Simulation summary

substitutional C on the O site near the amorphous Al2O3/bixbyite In2O3(001) interface, 0.4 Å into the amorphous Al2O3 from interface 1 / DFT-HSE06 (remark: one site in one model; a metastable level; includes a wider rearrangement of the stack; this method missed its lab check) / +5/+4 transition level above the VBM of bixbyite In2O3 1.11 eV